Computed values

r²SCAN predicts that Ti5CO2N2 [R-3m] has a bulk modulus B_0 of 245 GPa.
r²SCAN+U predicts that Ti₃Ni₃Li₄Sb₂O₁₆ [Cm, no. 8] has a formation energy E_f of the most favorable swap defect between two different elements of -0.86 eV.
r²SCAN gives the (3 0 1) surface of Pt₈Fe [I4/mmm, no. 139] (remark: on (301), next to Pt) a r2SCAN E_act for H₂S_ads dissociation of 0.10 eV, an adsorption energy ΔE_ads of H₂S dissociated into neighboring fragments, calculated with r2SCAN of -1.70 eV and a r2SCAN transition-state energy for H₂S dissociation of -0.801 eV.
r²SCAN gives PaMoO5 [C2/c] a shear modulus of 85 GPa and a Young's modulus of elasticity of 222 GPa.
r²SCANh predicts that ordered In₀.₂₅Ga₀.₇₅Nb₃O₉ [Cm, no. 8] has a calculated energy band gap of 3.90 eV.
r²SCAN gives InZnAgTe₃ [C222₁, no. 20] an atomic volume of 32.1 A^3/atom.
r²SCAN predicts that Sn₄Rh₂Pr [Pnma, no. 62] has a shear modulus of 47 GPa and a Young's modulus of elasticity of 123 GPa.
r²SCAN+rVV10 predicts that the (2 0 3̄) surface of Cd₂Cu₂Ba₂S₅ [C2/m, no. 12] has a surface energy γ of 0.59 J m-2.
r²SCAN gives the (101̄0) surface of Ga₃Pu [P6₃/mmc, no. 194] a surface energy γ of 1.16 J m-2.
r²SCAN gives GaCo₃Tc₂ [Cmmm, no. 65] a formation energy E_f of the most favorable swap defect between two different elements of 0.18 eV.
r²SCAN gives the (0 1 2) surface of AlV₅C₂ [Immm, no. 71] a surface energy γ of 2.70 J m-2.
r²SCAN+rVV10, for its lowest face gives GaNi₂Ba₂ [R3̄m, no. 166] a specific surface energy of 0.34 J m-2 and a Φ of 2.78 eV.